Calculated properties

Q: What does r²SCAN give for the (112̄0) surface of rhombohedral Al₂PAs in R3m, no. 160 (9.9 Å film)?
A: The ionization energy is 5.77 eV.

Task: estimate the PBEsol result for AlBN2 in P3m1 (under -1.6% of biaxial strain in the (0001) plane).
Answer: lattice constant a 2.806 Å and lattice constant c 4.692 Å

Q: What does r²SCAN give for substitutional vanadium on the Mo site in tetragonal MoNa₂O₄ in I4₁/amd, no. 141 (1 in 4)?
A: The lattice constant a is 6.390 Å, the lattice constant c is 9.014 Å, the mean distance from the doped site to its 4 nearest neighbours is 1.720 Å and the change in volume per atom is -0.818 %.

Q: What does HSE06@PBE give for a neutral H interstitial in SnSiO4 in C2221 (24-atom cell) (remark: doubtful)?
A: The calculated widest gap near the Fermi level is 2.233 eV.